First-principles data

When the initial uptake of (2,4-dimethylpentadienyl)(ethylcyclopentadienyl)ruthenium with no inhibitor on clean Ru(0001) vs. amorphous TiO₂ with 4.1 OH/nm² (precursor pressure at the surface 10 Pa) is calculated with transition-state theory on rev-vdW-DF2//r2SCAN+rVV10 (no better than guessing on published processes) (remark: this method missed its lab check on sticking probabilities; first steps on ideal surfaces, not a film's selectivity; one patch of a glass that a learned potential made; this approach missed its lab check on selectivity; uptake on Ru(0001) may be too high; uptake on TiO2 may be too low), the log10 of the uptake rate ratio of Ru(0001) to TiO₂ at 250 °C is 5.4 and the log10 of the uptake rate ratio of Ru(0001) to TiO₂ at 350 °C is 4.5.